Relaxed structures from a DFT study of one NH3 molecule in amorphous As2Se3

They can include metastable forms, forms that only their symmetry keeps from distorting, and reference structures, such as a clean host or a free molecule. Many lattices were held, and may come from another functional. Learned potentials proposed many of the starting structures, and made any amorphous part.

A cell of the film with one added NH3 (42 As, 3 H, 1 N and 63 Se atoms), relaxed in r2SCAN+rVV10:
109
Lattice="14.9012 -0.2211 -0.0206 -0.2177 14.3998 -0.0265 -0.032 -0.0269 14.0221" pbc="T T T"
Se 1.746 11.955 0.133
As 11.009 9.759 0.182
As 12.348 3.628 0.484
As 5.613 6.152 0.467
As 4.63 1.184 0.663
As 2.097 4.117 0.824
As 1.103 0.523 0.959
As 9.371 5.344 1.203
Se 1.341 6.392 1.376
Se 13.591 11.898 1.739
Se 6.356 10.696 1.842
Se 0.545 2.733 1.998
Se 4.113 3.683 2.205
Se 9.552 7.504 2.298
As 3.997 10.474 2.377
As 8.709 12.644 2.412
Se 8.31 2.636 2.522
Se 10.836 13.886 2.64
Se 3.439 -0.012 2.708
As -0.135 10.269 2.826
As 7.216 7.499 2.882
As 6.683 0.98 3.054
Se 12.702 8.863 3.091
Se 4.103 8.289 3.413
As 10.582 2.795 3.515
As 13.332 6.528 3.493
Se 0.833 6.854 3.626
Se 9.361 10.697 3.735
As 3.346 2.044 3.902
As 7.137 9.785 3.928
Se 14.756 0.154 4.21
Se 7.449 13.565 4.23
Se 13.486 3.509 4.349
Se 3.849 11.505 4.564
Se 10.843 0.671 4.683
As 7.379 6.007 4.929
As 13.183 12.682 4.916
Se 5.535 1.88 4.977
Se 0.15 11.36 4.969
Se 10.078 4.268 5.336
Se 5.087 6.193 5.597
As 4.234 9.358 5.623
As 13.769 1.633 5.791
Se 12.923 6.714 5.848
Se 8.637 7.694 6.22
As 12.308 4.454 6.338
Se 1.942 9.099 6.371
Se 11.795 9.904 6.612
Se 1.1 2.391 6.78
Se 1.998 5.52 7.035
Se 2.38 13.523 6.959
As 8.522 0.937 7.133
As 4.928 4.222 7.076
Se 13.158 13.253 7.281
Se 7.293 3.933 7.547
Se 5.66 11.802 7.53
Se 9.105 13.058 7.483
H 10.288 6.236 7.831
As 13.581 10.916 7.906
Se 10.402 2.095 8.097
N 10.985 5.559 8.151
As 7.246 8.147 8.151
As 0.439 4.15 8.279
As 2.163 7.625 8.271
H 10.486 4.804 8.624
As 1.265 0.198 8.665
As 10.955 9.099 8.716
As 3.882 12.823 8.714
H 11.588 6.019 8.834
Se 14.74 7.649 8.842
Se 8.662 9.973 8.838
Se 6.963 0.742 8.987
As 7.334 12.792 9.056
Se 4.627 5.22 9.245
As 2.547 10.888 9.505
Se 3.044 1.654 9.554
As 6.884 4.642 9.855
Se 12.191 10.782 9.912
Se 13.261 1.392 9.972
Se 8.034 6.774 9.967
As 10.904 0.844 10.103
Se 0.857 12.448 10.207
Se 1.516 3.264 10.292
As 12.79 3.633 10.787
As 0.321 8.773 11.079
Se 4.04 10.806 11.448
As 10.454 2.898 11.502
As 4.015 7.537 11.712
Se 13.182 7.544 11.812
As 9.302 12.044 11.778
As 6.406 -0.07 11.967
Se 1.667 6.973 11.988
Se 9.901 8.788 12.277
Se 4.543 5.269 12.419
As 2.993 12.847 12.35
Se 6.182 2.115 12.74
Se 8.057 10.17 12.718
Se 14.026 3.651 12.827
Se 8.358 13.958 12.92
Se 14.202 -0.088 13.253
Se 2.591 1.363 13.314
As 14.276 11.944 13.395
Se 11.105 12.093 13.419
Se 7.711 5.64 13.474
Se 10.937 1.865 13.593
Se 11.128 5.525 13.635
Se 4.943 8.395 13.782
Se 4.97 13.148 13.852
Se 13.109 8.54 13.954

A cell of the film with one added NH3 (42 As, 3 H, 1 N and 63 Se atoms), relaxed in r2SCAN+rVV10:
109
Lattice="14.9012 -0.2211 -0.0206 -0.2177 14.3998 -0.0265 -0.032 -0.0269 14.0221" pbc="T T T"
As 10.944 9.939 0.137
As 12.448 3.812 0.325
Se 1.859 12.017 0.332
As 5.563 6.234 0.479
As 1.842 4.193 0.61
As 4.571 1.653 0.762
As 1.102 0.635 1.147
As 9.257 5.402 1.191
Se 1.133 6.459 1.297
Se 8.919 2.026 1.826
Se 13.631 11.85 1.778
Se 3.902 3.846 1.86
Se 6.313 10.704 1.931
Se 0.359 2.846 1.952
Se 9.498 7.597 2.242
As 8.705 12.556 2.45
As 3.957 10.485 2.467
As 6.926 1.021 2.65
Se 10.945 13.593 2.715
As 14.712 9.925 2.806
As 7.186 7.538 2.882
Se 3.693 0.217 3.027
Se 12.572 8.887 3.042
As 10.835 2.499 3.268
As 13.099 6.521 3.343
Se 4.008 8.281 3.464
Se 0.599 6.757 3.579
Se 9.278 10.69 3.887
As 7.068 9.759 4.018
Se 7.465 13.706 4.146
Se 6.3 2.768 4.157
Se 14.839 0.083 4.309
As 3.953 2.084 4.408
Se 13.645 3.482 4.646
Se 10.946 0.513 4.666
Se 3.842 11.483 4.674
Se 9.988 4.071 4.857
As 7.411 6.053 4.92
As 13.249 12.584 4.944
Se 0.148 11.178 4.994
H 5.206 0.112 5.594
Se 5.119 6.195 5.614
Se 12.601 6.667 5.692
As 4.221 9.303 5.686
N 4.57 0.826 5.968
As 13.833 1.47 5.963
As 12.056 4.399 6.168
Se 8.654 7.744 6.19
H 3.754 0.327 6.372
Se 1.95 8.997 6.479
Se 11.842 9.795 6.633
H 5.053 1.333 6.719
Se 1.17 2.174 6.905
As 8.534 0.966 7.064
As 5.059 4.24 7.103
Se 2.063 5.398 7.073
Se 2.067 13.149 7.144
Se 13.142 13.148 7.315
Se 7.444 3.969 7.477
Se 9.014 13.056 7.468
Se 5.584 11.775 7.604
As 13.578 10.815 7.963
Se 10.38 2.148 8.062
As 7.308 8.096 8.167
As 2.164 7.482 8.346
As 0.569 3.979 8.357
As 10.924 9.025 8.734
Se 14.716 7.471 8.835
Se 8.667 9.973 8.828
As 3.76 12.672 8.824
As 1.156 -0.016 8.902
Se 6.897 0.83 8.873
As 7.257 12.881 9.069
Se 4.805 5.132 9.309
Se 3.064 1.346 9.697
As 2.487 10.761 9.709
As 7.112 4.596 9.817
Se 8.248 6.721 9.903
Se 12.137 10.739 9.922
Se 13.253 1.421 10.012
As 10.902 0.883 10.056
Se 1.66 3.111 10.363
Se 0.774 12.319 10.412
As 12.674 3.724 10.582
As 0.204 8.718 11.034
As 10.441 2.909 11.492
Se 4.031 10.758 11.572
As 9.255 12.235 11.737
As 3.94 7.615 11.753
Se 13.017 7.587 11.763
Se 1.595 6.996 12.032
As 6.326 0.047 12.062
Se 9.733 8.946 12.312
Se 13.986 4.059 12.547
Se 4.451 5.344 12.469
As 3.124 12.85 12.528
Se 7.962 10.422 12.727
Se 6.059 2.294 12.756
Se 8.359 14.178 12.883
Se 11.132 12.231 13.292
Se 2.542 1.387 13.421
Se 7.646 5.739 13.434
Se 14.265 -0.088 13.459
Se 11.279 1.864 13.454
Se 10.951 5.543 13.54
As 14.442 11.941 13.499
Se 4.875 8.489 13.793
Se 12.973 8.602 13.884
Se 5.095 13.201 13.913

A cell of the film with one added NH3 (42 As, 3 H, 1 N and 63 Se atoms), relaxed in r2SCAN+rVV10:
109
Lattice="14.9012 -0.2211 -0.0206 -0.2177 14.3998 -0.0265 -0.032 -0.0269 14.0221" pbc="T T T"
Se 13.18 8.646 0.072
As 12.344 3.649 0.189
As 10.983 9.741 0.22
Se 1.716 12.096 0.208
As 5.664 6.12 0.449
As 4.595 1.289 0.671
As 2 4.239 0.858
As 1.063 0.631 1.048
As 9.44 5.364 1.099
Se 1.203 6.501 1.401
Se 6.329 10.72 1.833
Se 13.6 12.011 1.808
Se 0.447 2.86 2.02
Se 4.028 3.832 2.236
Se 8.393 2.563 2.315
Se 9.539 7.506 2.258
As 3.972 10.519 2.396
As 8.689 12.621 2.399
Se 3.484 0.104 2.734
Se 10.822 13.842 2.654
As 7.201 7.492 2.815
As -0.15 10.342 2.854
As 6.681 1.032 2.951
Se 12.629 9.031 3.132
As 10.593 2.734 3.382
Se 4.057 8.324 3.41
As 13.183 6.681 3.497
Se 0.687 6.964 3.656
Se 9.315 10.702 3.773
As 3.379 2.164 3.933
As 7.106 9.757 3.9
Se 7.383 13.608 4.158
Se 14.791 0.213 4.301
Se 13.592 3.572 4.518
Se 3.881 11.535 4.59
Se 10.83 0.682 4.666
Se 5.626 2.051 4.872
As 7.346 5.996 4.852
Se 0.199 11.401 5
As 13.223 12.712 4.977
Se 10.045 4.312 5.1
Se 5.088 6.24 5.603
As 4.265 9.377 5.625
As 13.828 1.639 5.935
Se 12.776 6.783 5.874
Se 8.684 7.636 6.112
As 12.207 4.495 6.225
Se 1.99 9.139 6.448
Se 11.923 9.934 6.567
Se 1.143 2.407 6.903
As 8.497 0.947 6.968
As 4.957 4.245 7.048
Se 2.016 5.567 7.112
Se 2.348 13.494 7.053
Se 9.057 13.049 7.307
Se 13.123 13.317 7.331
Se 7.33 3.902 7.42
Se 5.627 11.66 7.66
As 13.606 10.985 7.954
Se 10.344 2.088 8.059
As 7.354 8.047 8.086
As 2.214 7.666 8.348
As 0.52 4.171 8.414
As 11.017 9.026 8.615
As 1.283 0.201 8.784
Se 6.907 0.728 8.802
Se 8.74 9.906 8.752
As 3.895 12.812 8.788
Se -0.104 7.978 8.952
As 7.38 12.819 8.984
H 11.131 5.255 9.078
Se 4.765 5.208 9.243
H 12.653 5.82 9.402
Se 3.121 1.612 9.619
As 2.562 10.909 9.631
As 7.037 4.564 9.753
N 11.852 5.326 9.797
Se 8.26 6.65 9.826
Se 12.157 10.721 9.896
As 10.29 0.698 10.074
Se 0.847 12.461 10.305
Se 1.623 3.236 10.379
Se 12.597 0.314 10.509
As 12.636 2.853 10.455
H 11.467 5.901 10.547
As 0.417 8.837 11.182
As 10.304 2.87 11.338
Se 4.03 10.877 11.585
As 4.071 7.527 11.728
As 9.315 12.043 11.828
As 6.419 -0.058 12.011
Se 1.725 6.985 12.023
Se 13.296 7.613 11.968
Se 9.98 8.782 12.249
Se 13.882 3.562 12.388
Se 4.589 5.254 12.388
As 2.968 12.94 12.409
Se 6.224 2.143 12.716
Se 8.096 10.111 12.685
Se 8.328 13.89 13.037
Se 14.142 0.044 13.39
Se 2.522 1.459 13.367
Se 7.746 5.663 13.412
Se 10.757 1.96 13.501
Se 11.133 5.62 13.48
Se 11.103 12.079 13.482
As 14.246 12.063 13.466
Se 4.972 8.366 13.812
Se 4.935 13.264 13.924

A cell of the film with one added NH3 (42 As, 3 H, 1 N and 63 Se atoms), relaxed in r2SCAN+rVV10:
109
Lattice="14.9012 -0.2211 -0.0206 -0.2177 14.3998 -0.0265 -0.032 -0.0269 14.0221" pbc="T T T"
As 10.917 9.786 0.175
Se 1.707 12.102 0.248
As 12.229 3.792 0.36
As 5.483 6.114 0.449
As 4.581 1.286 0.684
As 1.943 4.208 0.915
As 9.165 5.387 0.916
As 1.025 0.598 1.032
Se 1.181 6.475 1.501
Se 13.538 11.901 1.76
Se 6.269 10.707 1.862
Se 0.383 2.804 2.053
Se 9.444 7.504 2.069
Se 3.983 3.793 2.27
Se 8.444 2.431 2.368
As 8.667 12.612 2.434
As 3.938 10.575 2.525
Se 3.438 0.056 2.718
As 7.134 7.493 2.735
As 14.73 10.024 2.764
Se 10.844 13.755 2.751
As 6.68 0.968 3.008
Se 12.617 8.921 3.065
As 10.647 2.597 3.458
Se 4.004 8.351 3.487
As 13.194 6.603 3.566
Se 9.3 10.654 3.734
Se 0.691 6.929 3.761
As 3.344 2.097 3.943
As 7.101 9.697 3.912
Se 7.381 13.551 4.228
Se 14.815 0.171 4.27
Se 13.596 3.512 4.583
As 7.426 5.995 4.739
Se 4.009 11.537 4.74
Se 10.862 0.564 4.786
Se 5.578 1.979 4.91
Se 0.287 11.345 4.893
Se 10.097 4.304 5.046
As 13.297 12.652 4.964
Se 5.161 6.195 5.548
As 4.307 9.336 5.714
Se 12.8 6.728 5.942
Se 8.796 7.648 5.881
As 13.895 1.565 5.963
As 12.196 4.446 6.286
Se 12.15 9.876 6.485
Se 2.021 9.154 6.55
Se 1.234 2.359 6.873
As 8.513 0.846 7.054
As 5.016 4.265 7.065
Se 2.098 5.547 7.113
Se 2.469 13.464 7.096
Se 7.383 3.758 7.259
Se 13.316 13.233 7.327
Se 9.129 12.974 7.433
Se 5.667 11.529 7.808
As 13.795 10.899 7.935
Se 10.325 2.124 8.027
As 7.57 7.884 8.062
As 0.559 4.141 8.342
As 2.188 7.617 8.401
As 11.197 8.956 8.518
Se 8.936 9.804 8.632
As 1.371 0.211 8.769
Se 6.944 0.631 8.914
Se 14.734 7.56 8.873
As 3.929 12.729 8.883
As 7.436 12.736 9.087
Se 5.072 5.267 9.257
Se 8.787 6.366 9.505
As 7.338 4.438 9.592
Se 3.161 1.654 9.657
As 2.52 10.867 9.704
Se 12.291 10.674 9.826
Se 13.259 1.451 9.927
H 5.346 8.298 9.942
As 10.917 0.865 10.007
N 6.304 8.59 10.129
Se 0.863 12.488 10.339
Se 1.645 3.292 10.364
H 6.3 9.585 10.36
As 12.725 3.705 10.691
H 6.64 8.083 10.949
As 0.117 8.752 11.113
As 10.406 2.905 11.408
Se 3.974 10.834 11.675
Se 12.936 7.559 11.779
As 9.321 12.139 11.767
As 3.634 7.447 11.874
As 6.373 -0.014 11.984
Se 1.31 6.942 12.199
Se 9.829 8.881 12.23
Se 4.244 5.204 12.51
As 2.973 12.94 12.452
Se 6.131 2.183 12.701
Se 8.019 10.309 12.708
Se 13.944 3.755 12.75
Se 8.357 14.055 12.888
Se 7.497 5.802 13.226
Se 14.129 -0.023 13.334
Se 2.506 1.454 13.383
Se 10.924 5.557 13.351
As 14.258 12.011 13.436
Se 11.094 12.134 13.438
Se 10.909 1.931 13.523
Se 4.699 8.34 13.875
Se 12.978 8.508 13.948
Se 4.963 13.27 13.939

A cell of the film with one added NH3 (42 As, 3 H, 1 N and 63 Se atoms), relaxed in r2SCAN+rVV10:
109
Lattice="14.9012 -0.2211 -0.0206 -0.2177 14.3998 -0.0265 -0.032 -0.0269 14.0221" pbc="T T T"
Se 12.98 8.528 0.005
As 10.866 9.763 0.177
Se 1.786 12.086 0.19
As 12.142 3.664 0.477
As 5.438 6.318 0.495
As 4.65 1.289 0.672
As 1.993 4.177 0.946
As 1.095 0.55 1.031
As 9.169 5.337 1.08
Se 1.204 6.425 1.509
Se 13.596 11.916 1.75
Se 6.345 10.689 1.906
Se 0.454 2.759 2.082
Se 9.444 7.478 2.201
Se 4.042 3.801 2.28
As 3.974 10.493 2.427
Se 8.398 2.468 2.509
As 8.681 12.613 2.51
Se 3.468 0.057 2.713
As 14.709 10.006 2.774
Se 10.84 13.782 2.777
As 7.132 7.491 2.857
As 6.666 0.947 3.115
Se 12.586 8.919 3.076
Se 3.999 8.295 3.442
As 10.613 2.627 3.562
As 13.159 6.589 3.552
Se 0.657 6.907 3.75
Se 9.315 10.653 3.817
As 3.345 2.101 3.933
As 7.097 9.732 3.988
Se 14.831 0.158 4.285
Se 7.397 13.533 4.316
Se 13.615 3.5 4.617
Se 3.907 11.497 4.626
Se 10.885 0.566 4.827
As 7.337 5.941 4.851
Se 0.222 11.298 4.925
Se 5.532 1.935 5.004
As 13.272 12.659 4.955
Se 10.089 4.261 5.23
Se 5.074 6.164 5.586
As 4.258 9.329 5.655
Se 12.789 6.736 5.929
As 13.991 1.567 6.012
Se 8.666 7.606 6.087
As 12.26 4.443 6.344
Se 1.984 9.101 6.509
Se 11.976 9.875 6.495
Se 1.336 2.333 6.86
Se 2.396 13.279 6.94
As 8.583 0.861 7.099
As 4.918 4.27 7.165
Se 2.018 5.54 7.198
Se 13.262 13.209 7.321
Se 7.292 3.814 7.46
Se 9.213 13 7.459
Se 5.78 11.546 7.579
As 13.689 10.86 7.881
Se 10.386 2.115 8.099
As 7.444 7.939 8.145
As 2.214 7.648 8.418
As 0.689 3.957 8.524
As 11.094 8.947 8.556
As 3.995 12.678 8.643
As 1.449 0.053 8.711
Se 8.834 9.825 8.724
Se 6.984 0.598 8.926
Se -0.13 7.844 8.983
As 7.451 12.686 9.037
Se 4.883 5.379 9.299
Se 3.337 1.312 9.57
As 2.701 10.818 9.647
As 7.108 4.54 9.774
Se 8.497 6.519 9.768
Se 12.21 10.674 9.818
As 10.955 0.795 10.047
Se 13.293 1.407 9.992
Se 0.98 12.378 10.256
Se 1.953 3.035 10.373
H 1.615 6.057 10.653
As 12.679 3.62 10.806
N 0.945 5.41 11.07
As -0.019 9.158 11.055
H 0.068 5.926 11.168
As 10.369 2.795 11.477
Se 4.245 11.012 11.542
As 9.317 12.071 11.702
Se 13.043 7.595 11.839
As 3.794 7.876 11.848
As 6.385 -0.02 11.939
H 1.284 5.245 12.02
Se 9.833 8.79 12.239
As 3.022 12.977 12.393
Se 4.216 5.544 12.504
Se 7.999 10.217 12.576
Se 6.158 2.177 12.687
Se 1.56 8.256 12.71
Se 13.862 3.604 12.891
Se 8.359 13.975 12.85
Se 14.194 -0.072 13.303
Se 2.566 1.451 13.394
Se 7.455 5.683 13.407
As 14.316 11.971 13.431
Se 11.095 12.071 13.376
Se 10.905 5.485 13.485
Se 10.808 1.83 13.617
Se 4.999 8.62 13.794
Se 4.995 13.28 13.908

A cell of the film with one added NH3 (42 As, 3 H, 1 N and 63 Se atoms), relaxed in r2SCAN+rVV10:
109
Lattice="14.9012 -0.2211 -0.0206 -0.2177 14.3998 -0.0265 -0.032 -0.0269 14.0221" pbc="T T T"
As 10.933 9.768 0.044
As 11.955 3.608 0.292
Se 1.903 12.35 0.306
As 5.461 6.42 0.355
As 2.101 4.686 0.762
As 4.753 1.582 0.903
As 1.169 1.001 0.953
As 9.152 5.346 1.027
Se 1.164 6.901 1.482
Se 0.386 3.284 1.669
Se 13.634 11.944 1.691
Se 6.323 10.559 1.907
Se 9.421 7.47 2.171
Se 4.791 3.692 2.283
Se 8.428 2.237 2.385
As 3.952 10.401 2.441
As 8.717 12.415 2.44
As 14.738 10.028 2.71
Se 10.84 13.642 2.689
As 7.109 7.404 2.83
Se 3.328 0.409 2.889
Se 12.584 8.986 3.009
As 6.685 0.817 3.181
As 10.602 2.459 3.437
As 13.088 6.629 3.435
Se 3.98 8.227 3.514
Se 0.581 6.92 3.743
Se 9.307 10.495 3.842
As 7.075 9.616 4.001
Se 14.794 0.158 4.144
As 3.748 2.42 4.072
Se 7.451 13.333 4.243
Se 13.523 3.472 4.455
Se 3.894 11.467 4.618
Se 10.867 0.418 4.746
As 7.314 5.808 4.79
As 13.283 12.628 4.831
Se 0.255 11.305 4.866
Se 9.983 4.107 5.064
Se 5.779 1.67 5.233
Se 5.066 6.05 5.558
As 4.222 9.324 5.702
As 13.858 1.53 5.841
Se 12.658 6.686 5.808
Se 8.686 7.425 6.045
As 12.144 4.379 6.175
Se 12.031 9.799 6.432
Se 1.948 9.11 6.548
Se 1.186 2.368 6.693
Se 2.352 13.5 6.92
Se 2.075 5.507 7.032
As 8.452 0.768 7.057
As 4.978 4.127 7.115
Se 13.224 13.177 7.209
Se 7.333 3.794 7.53
Se 5.66 11.791 7.519
Se 9.091 12.912 7.463
As 13.689 10.85 7.831
Se 10.351 1.984 7.891
As 7.399 7.917 8.027
As 0.449 4.116 8.151
As 2.275 7.551 8.364
As 11.078 8.884 8.472
Se 8.818 9.792 8.559
As 1.279 0.152 8.666
As 3.894 12.873 8.666
Se -0.03 7.478 9.049
Se 7.083 0.643 9.067
As 7.358 12.676 9.091
Se 4.782 5.268 9.227
Se 3.034 1.627 9.579
As 2.6 10.979 9.592
Se 13.095 1.296 9.819
As 7.024 4.569 9.82
Se 8.34 6.595 9.795
Se 12.196 10.597 9.753
As 10.748 0.705 9.896
Se 1.4 3.175 10.204
Se 0.884 12.531 10.236
As 12.443 3.521 10.552
As 0.011 9.055 10.9
As 10.127 2.743 11.256
Se 4.211 11.151 11.427
As 3.978 8.017 11.619
As 9.308 12.061 11.639
Se 13.187 7.471 11.868
Se 9.925 8.719 12.137
As 6.455 0.076 12.199
Se 4.416 5.676 12.242
H 1.7 4.622 12.254
Se 1.757 8.453 12.529
Se 8.084 10.131 12.493
As 3.163 13.115 12.472
Se 13.588 3.351 12.631
H 1.527 6.207 12.78
H 0.255 5.11 12.946
Se 6.412 2.288 13.043
N 1.284 5.215 12.983
Se 8.396 13.8 13.042
Se 14.3 0.057 13.225
Se 11.22 12.025 13.156
Se 7.497 5.777 13.335
Se 2.759 1.846 13.414
Se 10.53 1.851 13.437
Se 10.84 5.522 13.381
As 14.499 12.124 13.423
Se 5.06 8.73 13.643
Se 13.023 8.515 13.986
Se 5.065 13.246 13.963

A cell of the film with one added NH3 (42 As, 3 H, 1 N and 63 Se atoms), relaxed in r2SCAN+rVV10:
109
Lattice="14.4986 0.0658 0.3982 0.066 14.5726 -0.5141 0.3982 -0.5143 14.3585" pbc="T T T"
Se 4.416 5.449 0.05
As 11.788 3.49 0.414
As 1.013 13.904 0.51
Se 7.739 3.224 0.63
Se 8.53 13.606 0.567
Se 12.439 7.112 0.902
As 14.511 5.961 1.335
Se 0.362 11.69 1.344
Se 3.293 14.078 1.275
As 8.852 8.561 1.381
Se 2.583 3.254 1.452
Se 11.013 1.563 1.64
Se 13.742 3.681 1.8
Se 3.974 10.385 1.831
As 4.824 4.074 1.945
Se 10.111 10.519 1.852
As 7.05 12.88 2.307
As 8.965 2.368 2.592
As 3.5 8.089 2.559
Se 1.143 8.584 2.709
As 9.764 4.731 2.919
Se 6.863 8.464 2.873
Se 11.587 13.204 3.147
Se 5.943 0.438 3.253
Se 0.159 6.518 3.268
As 5.461 10.461 3.699
As 2.058 3.712 3.795
Se 10.22 7.84 3.849
As 13.87 12.616 3.778
As 2.214 -0.06 3.914
Se 3.925 5.24 3.941
Se 7.6 5.17 3.886
Se 8.29 13.106 4.376
As 8.12 7.435 4.744
Se 3.629 13.028 4.707
Se 11.221 4.496 4.816
Se 4.247 8.724 4.837
Se 13.159 10.562 4.811
Se 3.28 1.869 4.89
As 10.959 11.633 4.908
Se 13.645 1.655 5.093
As 11.255 2.137 5.309
As 1.717 11.778 5.511
As 6.519 0.087 5.667
Se 7.586 2.238 5.83
H 5.16 5.451 6.476
Se 7.648 10.362 6.475
Se 11.176 13.362 6.615
H 5.353 3.869 6.89
As 2.27 4.495 6.938
Se 2.435 6.888 6.961
Se 0.768 13.461 7.016
N 4.888 4.74 7.155
As 6.035 11.945 7.195
Se 14.297 4.662 7.291
Se 2.923 10.75 7.331
As 13.948 2.299 7.414
Se 11.019 6.792 7.443
Se 11.552 2.421 7.731
Se 8.222 4.778 7.84
Se 14.081 8.812 7.762
Se 7.63 13.683 7.926
Se 10.742 10.096 8.014
H 5.246 5.027 8.068
As 8.198 2.38 8.17
Se 3.88 -0.062 8.36
As 12.17 12.039 8.354
As 7.825 8.931 8.468
As 0.84 7.217 8.714
As 2.408 12.782 8.66
Se 5.417 8.673 8.822
As 12.063 8.339 8.994
As 10.192 5.291 9.125
Se 2.73 3.999 9.282
Se 6.116 2.411 9.396
As 5.539 10.953 9.52
As 5.81 0.067 9.853
Se 2.175 8.687 10.114
As 0.719 3.121 10.157
Se 7.832 10.647 10.155
Se 11.174 13.29 10.16
Se 14.105 11.046 10.615
Se 9.18 6.944 10.655
Se 1.511 0.898 10.839
Se 4.841 5.807 10.952
As 13.302 13.243 11.353
Se 8.782 3.699 11.656
As 2.81 6.931 11.668
As 4.056 13.556 11.658
Se 12.155 5.201 11.821
As 6.107 7.51 12.142
Se 8.269 0.194 12.234
Se 1.244 3.91 12.389
As 9.881 5.654 12.572
Se 11.891 8.853 12.627
Se 1.943 12.727 12.609
Se 5.874 12.437 12.808
Se 12.969 1.548 12.946
As 13.358 6.962 12.94
As 13.857 10.298 12.91
Se 4.583 1.164 12.971
Se 4.047 8.51 13.008
As 0.834 1.602 13.068
As 9.554 2.01 13.181
Se 12.826 12.379 13.578
As 6.586 0.072 14.001
Se 6.843 6.133 14.022
Se 7.913 9.42 14.077
As 9.774 10.939 14.069

A cell of the film with one added NH3 (42 As, 3 H, 1 N and 63 Se atoms), relaxed in r2SCAN+rVV10:
109
Lattice="14.4986 0.0658 0.3982 0.066 14.5726 -0.5141 0.3982 -0.5143 14.3585" pbc="T T T"
Se 4.458 5.577 0.249
Se 7.692 3.274 0.464
As 11.901 3.482 0.458
As 0.993 13.895 0.535
Se 8.627 13.623 0.562
Se 12.495 7.031 0.899
As 0.087 5.858 1
Se 3.259 14.102 1.306
As 8.905 8.615 1.378
Se 0.364 11.674 1.391
Se 10.94 1.615 1.635
Se 2.743 3.328 1.575
Se 10.225 10.535 1.8
Se 13.86 3.628 1.854
Se 3.972 10.32 1.867
As 4.988 4.168 2.092
As 7.106 12.864 2.261
As 8.844 2.485 2.445
As 9.675 4.835 2.73
As 3.536 8.048 2.686
Se 1.182 8.556 2.829
Se 6.91 8.569 2.886
Se 5.942 0.396 3.205
Se 11.608 13.242 3.207
Se 0.186 6.483 3.332
As 5.453 10.512 3.738
Se 10.262 7.896 3.817
As 13.883 12.607 3.821
As 2.206 3.711 3.919
Se 7.593 5.268 3.858
As 2.214 -0.042 3.96
Se 4.087 5.197 4.187
Se 8.294 13.116 4.36
Se 11.196 4.565 4.575
As 8.16 7.516 4.733
Se 3.589 12.986 4.729
Se 13.137 10.539 4.804
Se 13.594 1.711 4.929
Se 3.396 1.811 4.937
Se 4.324 8.755 4.925
As 10.958 11.637 4.926
As 11.177 2.2 5.005
As 6.546 0.142 5.61
As 1.688 11.741 5.557
Se 7.685 2.261 5.737
Se 7.623 10.446 6.472
Se 11.203 13.307 6.699
Se 2.455 6.706 6.934
As 2.038 4.355 7.003
Se 0.721 13.397 7.085
As 6.006 12.017 7.221
As 13.729 2.128 7.294
Se 11.353 2.462 7.444
Se 14.136 4.522 7.423
Se 10.991 6.693 7.376
Se 2.935 10.738 7.364
Se 14.107 8.709 7.678
Se 8.008 4.933 7.761
Se 10.75 9.956 7.879
Se 7.57 13.776 7.961
As 8.025 2.546 8.113
Se 3.792 -0.056 8.327
As 7.784 8.955 8.418
As 12.138 11.863 8.378
As 0.856 7.151 8.683
As 2.407 12.762 8.703
Se 5.391 8.721 8.832
As 12.079 8.225 8.9
Se 5.848 2.537 9.111
As 9.981 5.324 9.079
Se 2.631 4.089 9.359
As 5.555 10.999 9.542
As 5.71 0.221 9.799
H 10.158 1.908 9.977
Se 2.168 8.62 10.084
Se 7.855 10.652 10.129
As 0.713 3.063 10.292
Se 11.054 12.737 10.36
Se 9.141 7.073 10.59
Se 14.281 10.954 10.632
H 11.05 0.691 10.66
H 11.579 2.27 10.747
N 10.755 1.668 10.769
Se 1.597 0.871 10.931
Se 4.815 5.83 11.037
As 13.276 13.056 11.337
Se 8.517 3.885 11.638
As 2.755 6.898 11.709
As 4.163 13.654 11.733
Se 12.004 5.128 11.802
Se 8.298 0.263 12.175
As 6.007 7.6 12.197
Se 1.259 3.886 12.494
As 9.745 5.761 12.531
Se 12.011 8.769 12.583
Se 2.021 12.777 12.645
Se 5.987 12.506 12.801
As 9.618 2.139 12.892
As 13.362 6.793 12.91
As 14.02 10.141 12.899
Se 4.689 1.25 13.084
Se 13.115 1.409 13.128
Se 3.915 8.529 13.057
As 0.979 1.556 13.187
Se 13.018 12.236 13.596
As 6.732 0.17 14.037
Se 8.01 9.459 14.026
As 9.869 10.972 14.031
Se 6.828 6.319 14.101
